compound, case, theory, remark, O–O bond length [Å], highest harmonic LVM wavenumber of the defect in a rigid host [cm-1], average Bader effective charge of the O in question [e]
an interstitial O2 molecule in amorphous Ga-Zn oxide (Ga:Zn = 1:2), "charge -2, as a peroxide ion, with O bonded to Zn at 2.03 Å, Zn at 2.11 Å, Zn at 2.14 Å, and O bonded to Ga at 1.97 Å", r2SCAN, a learned potential made the glass, 1.506, 810, -0.70
self-trapped holes (a peroxide at charge +2) in amorphous InGaZnO4 (cooled at 270 K/ps), "charge +2, as a peroxide ion, with O bonded to In at 2.21 Å, In at 2.24 Å, and O bonded to Zn at 2.10 Å, In at 2.34 Å, In at 2.47 Å", r2SCAN, a learned potential made the glass; the holes would rather be in the valence band, 1.520, 808, -0.71
interstitial oxygen in amorphous indium gallium zinc oxide (In:Ga:Zn = 3:1:1), "charge 0, as a peroxide ion, with O bonded to In at 2.19 Å, In at 2.24 Å, and O bonded to Zn at 2.05 Å, In at 2.21 Å, In at 2.22 Å", r2SCAN, a learned potential made the glass, 1.455, 952, -0.71
"hole-induced peroxide defect (self-trapped holes, net charge +2) in amorphous In-Ga-Zn oxide of atomic ratio In:Ga:Zn = 3:2:1", "charge +2, as a peroxide ion, with O bonded to Zn at 2.04 Å, In at 2.23 Å, and O bonded to Ga at 1.92 Å, Zn at 2.07 Å, Zn at 2.44 Å", r2SCAN, a learned potential made the glass, 1.483, 877, -0.71
"molecular O₂ trapped interstitially in an amorphous In/Ga/Zn oxide, In:Ga:Zn = 2:1:2", "charge -1, as a superoxide ion, with O bonded to In at 2.36 Å, and O bonded to Zn at 2.07 Å, In at 2.41 Å", r2SCAN, a learned potential made the glass, 1.317, 1188, -0.41
interstitial oxygen in amorphous indium gallium zinc oxide (In:Ga:Zn = 2:3:1), "charge 0, as a peroxide ion, with O bonded to Ga at 1.94 Å, In at 2.25 Å, Ga at 2.29 Å, and O bonded to In at 2.21 Å, In at 2.35 Å", r2SCAN, a learned potential made the glass, 1.464, 913, -0.72
self-trapped holes (a peroxide at charge +2) in amorphous In-Ga-Zn oxide (In:Ga:Zn = 10:1:1), "charge +2, as a peroxide ion, with O bonded to In at 2.17 Å, In at 2.25 Å, and O bonded to In at 2.27 Å, In at 2.36 Å, In at 2.38 Å", r2SCAN, a learned potential made the glass, 1.478, 878, -0.71
O₂ interstitial in amorphous In-Zn oxide with a cation ratio of In:Zn = 5:1, "charge state 0, S = 1 O₂ molecule, metal coordination number 0 for both O atoms", r2SCAN, a learned potential made the glass, 1.210, 1543, -0.07
interstitial O in amorphous In-Ga-Zn oxide (In:Ga:Zn = 2:1:1), "charge 0, as a peroxide ion, with O bonded to Ga at 2.01 Å, In at 2.18 Å, and O bonded to In at 2.20 Å, In at 2.21 Å, In at 2.60 Å", r2SCAN, a learned potential made the glass, 1.466, 896, -0.70
"hole-induced peroxide defect (self-trapped holes, net charge +2) in amorphous In-Ga-Zn oxide of atomic ratio In:Ga:Zn = 2:1:3", "charge +2, as a peroxide ion, with O bonded to Zn at 2.03 Å, In at 2.19 Å, In at 2.32 Å, and O bonded to In at 2.18 Å, In at 2.28 Å, In at 2.46 Å", r2SCAN, a learned potential made the glass; the holes would rather be in the valence band, 1.514, 814, -0.72
self-trapped holes (a peroxide at charge +2) in amorphous In-Zn oxide (In:Zn = 1:1), "charge +2, as a peroxide ion, with O bonded to Zn at 2.01 Å, In at 2.23 Å, In at 2.63 Å, and O bonded to In at 2.16 Å, In at 2.29 Å", r2SCAN, a learned potential made the glass, 1.498, 846, -0.71
a-Ga-Zn-O (Ga:Zn = 5:1) containing an O_i defect, "charge 0, as a peroxide ion, with O bonded to Ga at 2.00 Å, Zn at 2.32 Å, and O bonded to Ga at 1.89 Å, Ga at 1.93 Å", r2SCAN, a learned potential made the glass, 1.489, 857, -0.70
O₂ interstitial in amorphous In-Ga oxide with a cation ratio of In:Ga = 3:1, "charge 0, as a triplet O2 molecule, with O bonded to no metal, and O bonded to In at 2.49 Å", r2SCAN, a learned potential made the glass, 1.213, 1499, -0.08
a-In-Ga-O (In:Ga = 1:5) containing an O_i defect, "charge 0, as a peroxide ion, with O bonded to Ga at 1.94 Å, Ga at 1.95 Å, and O bonded to Ga at 1.94 Å", r2SCAN, a learned potential made the glass, 1.510, 839, -0.72
interstitial O in amorphous In-Ga-Zn oxide (In:Ga:Zn = 5:1:3), "charge 0, as a peroxide ion, with O bonded to Ga at 2.03 Å, Zn at 2.14 Å, In at 2.37 Å, and O bonded to Zn at 2.13 Å, Zn at 2.21 Å, In at 2.31 Å", r2SCAN, a learned potential made the glass, 1.499, 826, -0.72
"molecular O₂ trapped interstitially in an amorphous In/Ga/Zn oxide, In:Ga:Zn = 1:4:1", "charge state 0, S = 1 O₂ molecule, metal coordination number 0 for both O atoms", r2SCAN, a learned potential made the glass, 1.204, 1576, -0.06
interstitial O in amorphous In-Ga-Zn oxide (In:Ga:Zn = 1:3:2), "charge 0, as a peroxide ion, with O bonded to Zn at 1.98 Å, Zn at 2.07 Å, and O bonded to Ga at 1.85 Å, Ga at 2.13 Å", r2SCAN, a learned potential made the glass, 1.492, 870, -0.71
"molecular O₂ trapped interstitially in an amorphous In/Ga/Zn oxide, In:Ga:Zn = 1:2:1", "charge -1, as a superoxide ion, with O bonded to In at 2.36 Å, and O bonded to In at 2.27 Å", r2SCAN, a learned potential made the glass, 1.325, 1170, -0.39
"molecular O₂ trapped interstitially in an amorphous In/Ga/Zn oxide, In:Ga:Zn = 3:1:2", "charge -2, as a peroxide ion, with O bonded to Ga at 2.02 Å, In at 2.37 Å, and O bonded to In at 2.18 Å, In at 2.21 Å", r2SCAN, a learned potential made the glass, 1.478, 898, -0.71
self-trapped holes (a peroxide at charge +2) in amorphous In-Ga oxide (In:Ga = 2:1), "charge +2, as a peroxide ion, with O bonded to Ga at 1.92 Å, Ga at 2.19 Å, and O bonded to Ga at 2.00 Å, Ga at 2.01 Å", r2SCAN, a learned potential made the glass, 1.475, 891, -0.71
O₂ interstitial in amorphous Ga-Zn oxide with a cation ratio of Ga:Zn = 2:1, "charge -2, as a peroxide ion, with O bonded to Ga at 1.93 Å, Zn at 2.02 Å, and O bonded to Ga at 2.05 Å, Zn at 2.06 Å", r2SCAN, a learned potential made the glass, 1.471, 890, -0.71
O₂ interstitial in amorphous In-Ga oxide with a cation ratio of In:Ga = 1:2, "charge -1, as a superoxide ion, with O bonded to In at 2.22 Å, and O bonded to Ga at 2.06 Å", r2SCAN, a learned potential made the glass, 1.324, 1186, -0.38
interstitial O₂ in a-In₂O₃, "charge -2, as a peroxide ion, with O bonded to In at 2.17 Å, In at 2.29 Å, and O bonded to In at 2.19 Å, In at 2.32 Å", r2SCAN, a learned potential made the glass; in a larger cell the conduction band may take its electrons, 1.484, 864, -0.72
"molecular O₂ trapped interstitially in an amorphous In/Ga/Zn oxide, In:Ga:Zn = 1:1:2", "charge -2, as a peroxide ion, with O bonded to Ga at 2.03 Å, Zn at 2.04 Å, and O bonded to Zn at 1.98 Å, Zn at 2.14 Å, Zn at 2.23 Å", r2SCAN, a learned potential made the glass, 1.482, 855, -0.71
self-trapped holes (a peroxide at charge +2) in amorphous In-Ga-Zn oxide (In:Ga:Zn = 5:1:6), "charge +2, as a peroxide ion, with O bonded to Zn at 1.97 Å, Zn at 2.07 Å, Zn at 2.38 Å, and O bonded to Zn at 2.06 Å, In at 2.22 Å, In at 2.43 Å", r2SCAN, a learned potential made the glass; the holes would rather be in the valence band, 1.505, 825, -0.72
O₂ interstitial in amorphous In-Ga oxide with a cation ratio of In:Ga = 1:1, "charge -2, as a peroxide ion, with O bonded to Ga at 2.00 Å, In at 2.32 Å, and O bonded to Ga at 2.10 Å, In at 2.31 Å, In at 2.53 Å", r2SCAN, a learned potential made the glass, 1.473, 876, -0.71
O₂ interstitial in amorphous In-Zn oxide with a cation ratio of In:Zn = 1:3, "charge -1, as a superoxide ion, with O bonded to Zn at 2.24 Å, Zn at 2.42 Å, and O bonded to Zn at 2.02 Å, Zn at 2.43 Å", r2SCAN, a learned potential made the glass, 1.334, 1128, -0.41
an interstitial O2 molecule in amorphous In-Zn oxide (In:Zn = 1:2), "charge -1, as a superoxide ion, with O bonded to Zn at 2.17 Å, In at 2.24 Å, and O bonded to Zn at 2.16 Å, In at 2.30 Å", r2SCAN, a learned potential made the glass, 1.308, 1202, -0.40
"hole-induced peroxide defect (self-trapped holes, net charge +2) in amorphous In-Ga-Zn oxide of atomic ratio In:Ga:Zn = 4:2:3", "charge +2, as a peroxide ion, with O bonded to Zn at 2.01 Å, In at 2.18 Å, and O bonded to Ga at 1.97 Å, In at 2.22 Å", r2SCAN, a learned potential made the glass, 1.485, 858, -0.69
"molecular O₂ trapped interstitially in an amorphous In/Ga/Zn oxide, In:Ga:Zn = 1:3:6", "charge -2, as a peroxide ion, with O bonded to Zn at 1.93 Å, Zn at 2.20 Å, Zn at 2.44 Å, and O bonded to Ga at 2.02 Å, Zn at 2.17 Å, Zn at 2.19 Å", r2SCAN, a learned potential made the glass, 1.507, 831, -0.72